Diffusion of the Ti_Hf-v_Hf complex in hafnium(IV) oxide (Pca2₁, orthorhombic) (path: the lowest for long-range travel along one line, charge -4) was studied in DFT (PBEsol) (remark: a rival form or path lies close; not checked against measurements), where its migration volume (positive if pressure raises the barrier) equals -4.1 Å³, its slope of the migration barrier with tensile biaxial strain in the (001) plane equals 100 meV/% and its slope of the migration barrier with tensile strain under uniaxial stress along [100] equals 3 meV/%. Within hybrid DFT (HSE06), Ta hopping between interstitial positions in 4H-carborundum (P6₃mc, hexagonal) (path: the lowest for long-range travel within one plane, charge 0) (remark: a rival form or path lies close; not checked against measurements) is found to have a migration volume (positive if pressure raises the barrier) of 3.7 Å³. Mn hopping between interstitial positions in β-gallium sesquioxide (path: the lowest for long-range travel along one line, charge +3) was studied in DFT (r2SCAN) (remark: a rival form or path lies close; not checked against measurements), where its migration volume (positive if pressure raises the barrier) equals -1.3 Å³. Within DFT (PBEsol), diffusion of the Zr_Ga-v_Ga complex in wurtzite gallium mononitride (path: the lowest for long-range travel, charge -2) (remark: a rival form or path lies close; not checked against measurements) is found to have a migration volume (positive if pressure raises the barrier) of 3.5 Å³, a slope of the migration barrier with tensile biaxial strain in the (001) plane of 61 meV/%, a slope of the migration barrier with tensile strain under uniaxial stress along [100] (minimum over orientations) of 12 meV/% and a slope of the migration barrier with tensile strain under uniaxial stress along [100] (maximum over orientations) of 29 meV/%. Within RPBE, diffusion of the Ni_Rh-v_Rh complex in face-centered cubic elemental rhodium (path: the lowest for long-range travel) (remark: the same calculation in PBEsol missed its lab check) is found to have a migration volume (positive if pressure raises the barrier) of 2.4 Å³, a slope of the migration barrier with tensile biaxial strain in the (111) plane (minimum over orientations) of -63 meV/%, a slope of the migration barrier with tensile biaxial strain in the (111) plane (maximum over orientations) of -46 meV/%, a slope of the migration barrier with tensile strain under uniaxial stress along [100] (minimum over orientations) of -98 meV/% and a slope of the migration barrier with tensile strain under uniaxial stress along [100] (maximum over orientations) of 28 meV/%. F hopping between interstitial positions in alpha-aluminum(III) oxide (path: the lowest for long-range travel within one plane, charge +1) was studied in hybrid DFT (HSE06) (remark: a rival form or path lies close; not checked against measurements), where its migration volume (positive if pressure raises the barrier) equals -1.3 Å³, its slope of the migration barrier with tensile biaxial strain in the (001) plane equals 54 meV/%, its slope of the migration barrier with tensile strain under uniaxial stress along [100] (minimum over orientations) equals -33 meV/% and its slope of the migration barrier with tensile strain under uniaxial stress along [100] (maximum over orientations) equals 61 meV/%. Within DFT (r2SCAN), Ga migration by the interstitial mechanism in α-quartz SiO2 (P3221) (path: the lowest for long-range travel along one line, charge +3) (remark: a rival form or path lies close; not checked against measurements) is found to have a migration volume (positive if pressure raises the barrier) of -3.6 Å³, a slope of the migration barrier with tensile biaxial strain in the (001) plane of -15 meV/%, a slope of the migration barrier with tensile strain under uniaxial stress along [100] (minimum over orientations) of -26 meV/% and a slope of the migration barrier with tensile strain under uniaxial stress along [100] (maximum over orientations) of 29 meV/%. Within DFT (PBEsol), H hopping between interstitial positions in diamond cubic elemental silicon (path: the lowest for long-range travel, charge +1) (remark: the same calculation in r2SCAN missed its lab check) is found to have a migration volume (positive if pressure raises the barrier) of -5.6 Å³, a slope of the migration barrier with tensile biaxial strain in the (001) plane (minimum over orientations) of 30 meV/%, a slope of the migration barrier with tensile biaxial strain in the (001) plane (maximum over orientations) of 44 meV/%, a slope of the migration barrier with tensile strain under uniaxial stress along [110] (minimum over orientations) of 3 meV/% and a slope of the migration barrier with tensile strain under uniaxial stress along [110] (maximum over orientations) of 25 meV/%. Diffusion of the Be_In-v_In complex in bixbyite diindium trioxide (path: the lowest for long-range travel, charge -4) was studied in hybrid DFT (HSE06) (remark: the pair may not be bound; a rival form or path lies close; not checked against measurements), where its migration volume (positive if pressure raises the barrier) equals 1.7 Å³, its slope of the migration barrier with tensile biaxial strain in the (001) plane (minimum over orientations) equals -75 meV/%, its slope of the migration barrier with tensile biaxial strain in the (001) plane (maximum over orientations) equals 92 meV/%, its slope of the migration barrier with tensile strain under uniaxial stress along [110] (minimum over orientations) equals -83 meV/% and its slope of the migration barrier with tensile strain under uniaxial stress along [110] (maximum over orientations) equals 40 meV/%. Cl hopping between interstitial positions in germanium-I (path: the lowest for long-range travel, charge +1) was studied in DD-r²SCAN (remark: a rival form or path lies close; the same calculation in r2SCAN missed its lab check), where its migration volume (positive if pressure raises the barrier) equals 3.5 Å³, its slope of the migration barrier with tensile biaxial strain in the (001) plane (minimum over orientations) equals -44 meV/%, its slope of the migration barrier with tensile biaxial strain in the (001) plane (maximum over orientations) equals 25 meV/%, its slope of the migration barrier with tensile strain under uniaxial stress along [110] (minimum over orientations) equals -61 meV/% and its slope of the migration barrier with tensile strain under uniaxial stress along [110] (maximum over orientations) equals 41 meV/%. Within DD-r²SCAN, diffusion of the In_C-v_C complex in diamond (carbon) (path: the lowest for long-range travel, charge +1) (remark: the same calculation in r2SCAN missed its lab check) is found to have a migration volume (positive if pressure raises the barrier) of 7.4 Å³, a slope of the migration barrier with tensile biaxial strain in the (001) plane (minimum over orientations) of -477 meV/%, a slope of the migration barrier with tensile biaxial strain in the (001) plane (maximum over orientations) of -318 meV/%, a slope of the migration barrier with tensile strain under uniaxial stress along [110] (minimum over orientations) of -598 meV/% and a slope of the migration barrier with tensile strain under uniaxial stress along [110] (maximum over orientations) of 126 meV/%. Diffusion of the Ti_In-v_In complex in zinc-blende indium monophosphide (F-43m, cubic) (path: the lowest for long-range travel, charge -2) was studied in hybrid DFT (HSE06) (remark: the same calculation in r2SCAN missed its lab check), where its migration volume (positive if pressure raises the barrier) equals 0.4 Å³, its slope of the migration barrier with tensile biaxial strain in the (001) plane (minimum over orientations) equals -46 meV/%, its slope of the migration barrier with tensile biaxial strain in the (001) plane (maximum over orientations) equals 71 meV/%, its slope of the migration barrier with tensile strain under uniaxial stress along [110] (minimum over orientations) equals -29 meV/% and its slope of the migration barrier with tensile strain under uniaxial stress along [110] (maximum over orientations) equals 48 meV/%. Within DFT (r2SCAN), Mg migration by the vacancy mechanism in hcp Ru (P63/mmc) (path: the lowest for long-range travel, on Ru's site, paired with a vacancy of Ru) (remark: a rival form or path lies close; the same calculation in PBEsol missed its lab check) is found to have a migration volume (positive if pressure raises the barrier) of 1.6 Å³, a slope of the migration barrier with tensile biaxial strain in the (001) plane of -66 meV/%, a slope of the migration barrier with tensile strain under uniaxial stress along [100] (minimum over orientations) of -54 meV/% and a slope of the migration barrier with tensile strain under uniaxial stress along [100] (maximum over orientations) of 34 meV/%. Diffusion of the B_Si-v_Si complex in C54 titanium disilicide (Fddd, orthorhombic) (path: the lowest for long-range travel along one line) was studied in RPBE (remark: a rival form or path lies close; not checked against measurements), where its migration volume (positive if pressure raises the barrier) equals -0.5 Å³, its slope of the migration barrier with tensile biaxial strain in the (001) plane equals 12 meV/% and its slope of the migration barrier with tensile strain under uniaxial stress along [100] equals -3 meV/%. Li hopping between interstitial positions in indium gallium zinc oxide (P2/m, monoclinic) (with its cations ordered, path: the lowest for long-range travel along one line, charge +1) was studied in DFT (r2SCAN) (remark: a rival form or path lies close; not checked against measurements), where its migration volume (positive if pressure raises the barrier) equals 2.6 Å³, its slope of the migration barrier with tensile biaxial strain in the (001) plane equals 0 meV/% and its slope of the migration barrier with tensile strain under uniaxial stress along [100] equals -40 meV/%.